{"formula": "Y2Ir2Cd", "sg": "Immm", "xc": "GGA-PBEsol", "formation energy [eV/atom]": -0.65}